Relaxed structures from a DFT study of NH3 adsorbed on Al/Co-terminated CoAl(110) precovered with 3.3 I per nm²

They can include metastable forms and reference structures, such as a clean host or a free molecule. Learned potentials proposed many of the starting structures, and made any amorphous part.

A slab (Al32Co32H3I3N), relaxed in rev-vdW-DF2 with the first 32 atoms held:
71
Lattice="9.8332 0 0 -3.2777 9.2708 0 0 0 22.5" pbc="T T F"
Al 0 0 6
Co 2.458 0 6
Al 4.917 0 6
Co 7.375 0 6
Co -0.819 2.318 6
Al 1.639 2.318 6
Co 4.097 2.318 6
Al 6.555 2.318 6
Al -1.639 4.635 6
Co 0.819 4.635 6
Al 3.278 4.635 6
Co 5.736 4.635 6
Co -2.458 6.953 6
Al 0 6.953 6
Co 2.458 6.953 6
Al 4.917 6.953 6
Co 0.819 1.159 8.007
Al 3.278 1.159 8.007
Co 5.736 1.159 8.007
Al 8.194 1.159 8.007
Al 0 3.477 8.007
Co 2.458 3.477 8.007
Al 4.917 3.477 8.007
Co 7.375 3.477 8.007
Co -0.819 5.794 8.007
Al 1.639 5.794 8.007
Co 4.097 5.794 8.007
Al 6.555 5.794 8.007
Al -1.639 8.112 8.007
Co 0.819 8.112 8.007
Al 3.278 8.112 8.007
Co 5.736 8.112 8.007
Al 4.914 0.001 10.013
Co 7.368 0.005 10.001
Al 1.64 2.319 10.035
Co 4.088 2.33 10.007
Al 6.548 2.325 10.044
Co 9.009 2.311 9.992
Al -1.637 4.633 10.013
Co 0.834 4.63 10.007
Al 3.276 4.634 10.034
Co 5.745 4.635 9.988
Co -2.451 6.948 10.001
Al 0.01 6.948 10.044
Co 2.455 6.961 9.988
Al 4.92 6.958 10.018
Co -0.824 9.264 9.992
Al 6.551 9.264 10.009
Co 4.093 5.788 11.936
Co 0.776 1.097 11.977
Co 5.695 1.107 11.999
Al 3.207 1.182 11.99
Al 8.115 1.207 12.042
Al 0.046 3.417 11.99
Al 4.957 3.477 12.049
Co 7.402 3.544 12.008
Co -0.854 5.738 11.999
Al 1.626 5.832 12.049
Al -1.566 8.053 12.042
Co 0.875 8.159 12.008
Co 5.77 8.16 12.004
Co 2.475 3.499 12.122
Al 6.495 5.846 12.057
Al 3.347 8.072 12.057
I 0.022 0.033 14.238
N 2.488 3.509 14.168
I 4.743 0.149 14.263
I -1.441 4.519 14.263
H 3.021 4.31 14.521
H 2.914 2.656 14.554
H 1.538 3.569 14.557

A slab (Al32Co32H3I3N), relaxed in rev-vdW-DF2 with the first 32 atoms held:
71
Lattice="9.8332 0 0 -3.2777 9.2708 0 0 0 22.5" pbc="T T F"
Al 0 0 6
Co 2.458 0 6
Al 4.917 0 6
Co 7.375 0 6
Co -0.819 2.318 6
Al 1.639 2.318 6
Co 4.097 2.318 6
Al 6.555 2.318 6
Al -1.639 4.635 6
Co 0.819 4.635 6
Al 3.278 4.635 6
Co 5.736 4.635 6
Co -2.458 6.953 6
Al 0 6.953 6
Co 2.458 6.953 6
Al 4.917 6.953 6
Co 0.819 1.159 8.007
Al 3.278 1.159 8.007
Co 5.736 1.159 8.007
Al 8.194 1.159 8.007
Al 0 3.477 8.007
Co 2.458 3.477 8.007
Al 4.917 3.477 8.007
Co 7.375 3.477 8.007
Co -0.819 5.794 8.007
Al 1.639 5.794 8.007
Co 4.097 5.794 8.007
Al 6.555 5.794 8.007
Al -1.639 8.112 8.007
Co 0.819 8.112 8.007
Al 3.278 8.112 8.007
Co 5.736 8.112 8.007
Al 4.907 0.007 10.009
Co 7.373 0.012 9.996
Al 1.638 2.317 10.025
Co 4.087 2.33 10.008
Co 9.004 2.313 9.986
Al -1.629 4.628 10.009
Co 0.835 4.63 10.007
Co 5.736 4.633 9.99
Co -2.446 6.955 9.996
Co 2.456 6.952 9.99
Al 4.92 6.958 10.008
Co -0.82 9.26 9.986
Al 6.549 9.262 10.019
Al 6.557 2.319 10.052
Al 3.277 4.634 10.058
Al 0.001 6.955 10.052
Co 0.788 1.115 11.933
Co 5.699 1.117 12.004
Al 3.204 1.176 11.997
Al 0.041 3.413 11.997
Al 4.954 3.475 12.042
Co 7.406 3.527 12.007
Co -0.846 5.745 12.004
Al 1.625 5.829 12.042
Co 4.125 5.833 11.999
Al 6.562 5.799 11.976
Al 3.28 8.12 11.976
Co 5.722 8.092 12.014
Co 0.857 8.157 12.007
Al 8.177 1.164 12.101
Co 2.466 3.487 12.128
Al -1.628 8.097 12.101
N 2.484 3.512 14.174
I 4.909 6.945 14.247
I 4.772 0.131 14.261
I -1.47 4.543 14.262
H 3.036 4.313 14.5
H 2.9 2.661 14.574
H 1.541 3.599 14.571

A slab (Al32Co32H3I3N), relaxed in rev-vdW-DF2 with the first 32 atoms held:
71
Lattice="9.8332 0 0 -3.2777 9.2708 0 0 0 22.5" pbc="T T F"
Al 0 0 6
Co 2.458 0 6
Al 4.917 0 6
Co 7.375 0 6
Co -0.819 2.318 6
Al 1.639 2.318 6
Co 4.097 2.318 6
Al 6.555 2.318 6
Al -1.639 4.635 6
Co 0.819 4.635 6
Al 3.278 4.635 6
Co 5.736 4.635 6
Co -2.458 6.953 6
Al 0 6.953 6
Co 2.458 6.953 6
Al 4.917 6.953 6
Co 0.819 1.159 8.007
Al 3.278 1.159 8.007
Co 5.736 1.159 8.007
Al 8.194 1.159 8.007
Al 0 3.477 8.007
Co 2.458 3.477 8.007
Al 4.917 3.477 8.007
Co 7.375 3.477 8.007
Co -0.819 5.794 8.007
Al 1.639 5.794 8.007
Co 4.097 5.794 8.007
Al 6.555 5.794 8.007
Al -1.639 8.112 8.007
Co 0.819 8.112 8.007
Al 3.278 8.112 8.007
Co 5.736 8.112 8.007
Co 2.449 0.008 9.988
Al 4.921 0 10.013
Co 7.379 -0.001 10.002
Co -0.817 2.314 10.002
Al 1.639 2.32 10.013
Co 4.097 2.318 10.002
Al 6.556 2.317 10.014
Al -1.637 4.631 10.013
Co 0.835 4.64 10.014
Co 5.736 4.635 10.002
Co 2.459 6.937 10.014
Al 0 6.953 9.98
Al 4.914 6.952 10.013
Co 7.365 6.959 9.988
Al -3.267 9.263 10.047
Al 3.265 4.644 10.064
Co -0.775 5.838 11.9
Co 0.793 8.055 11.9
Al 3.355 1.085 12.048
Al 8.273 1.103 12.046
Co 0.864 1.208 11.995
Co 5.779 1.205 11.996
Co 2.42 3.407 11.999
Co 7.346 3.421 11.996
Al -0.063 3.532 12.04
Al 4.844 3.528 12.042
Al 6.651 5.747 12.048
Co 4.15 5.854 11.999
Co 5.705 8.053 11.995
Al 3.205 8.153 12.039
Al -1.647 8.118 12.111
Al 1.673 5.771 12.371
I 6.528 2.337 14.234
I 1.682 2.255 14.265
I 4.989 6.934 14.265
N 1.485 5.902 14.465
H 0.556 5.553 14.731
H 1.532 6.893 14.736
H 2.198 5.381 14.988

A slab (Al32Co32I3), relaxed in rev-vdW-DF2 with the first 32 atoms held:
67
Lattice="9.8332 0 0 -3.2777 9.2708 0 0 0 22.5" pbc="T T F"
Al 0 0 6
Co 2.458 0 6
Al 4.917 0 6
Co 7.375 0 6
Co -0.819 2.318 6
Al 1.639 2.318 6
Co 4.097 2.318 6
Al 6.555 2.318 6
Al -1.639 4.635 6
Co 0.819 4.635 6
Al 3.278 4.635 6
Co 5.736 4.635 6
Co -2.458 6.953 6
Al 0 6.953 6
Co 2.458 6.953 6
Al 4.917 6.953 6
Co 0.819 1.159 8.007
Al 3.278 1.159 8.007
Co 5.736 1.159 8.007
Al 8.194 1.159 8.007
Al 0 3.477 8.007
Co 2.458 3.477 8.007
Al 4.917 3.477 8.007
Co 7.375 3.477 8.007
Co -0.819 5.794 8.007
Al 1.639 5.794 8.007
Co 4.097 5.794 8.007
Al 6.555 5.794 8.007
Al -1.639 8.112 8.007
Co 0.819 8.112 8.007
Al 3.278 8.112 8.007
Co 5.736 8.112 8.007
Al 0.001 0.001 10.012
Co 2.461 -0.001 10.003
Al 4.917 0 10.016
Co 7.374 0.001 10.003
Co -0.821 2.32 10.003
Al 1.64 2.319 10.022
Co 4.106 2.312 9.995
Al 6.547 2.324 10.05
Al -1.639 4.636 10.016
Co 0.811 4.641 9.995
Al 3.277 4.634 9.988
Co 5.744 4.629 9.995
Co -2.457 6.952 10.003
Co 2.45 6.958 9.995
Al 4.916 6.952 10.023
Al 0.009 6.947 10.05
Co 2.499 3.532 11.924
Co 4.056 5.736 11.923
Co 0.785 1.109 11.992
Co 5.695 1.103 11.999
Al 8.122 1.212 12.048
Co 7.413 3.535 11.999
Co -0.858 5.737 11.999
Al -1.565 8.061 12.048
Co 0.863 8.167 11.999
Co 5.773 8.164 11.991
Al 3.208 1.223 12.062
Al 0.085 3.433 12.062
Al 4.937 3.461 12.127
Al 1.617 5.808 12.128
Al 6.47 5.839 12.06
Al 3.349 8.046 12.061
I -0.001 0.001 14.221
I 4.916 0.002 14.246
I -1.637 4.633 14.245
